## low-density a-InGaZnO4 (ρ = 5.53 g/cm³), O atom (bonded to 1 In, 1 Ga and 1 Zn at 1.83 to 2.06 Å), no defects, quench #4
r²SCAN with semicore states results
remark: such values missed their lab check; a learned potential made the glass
¹⁷O C_Q: 6.19 MHz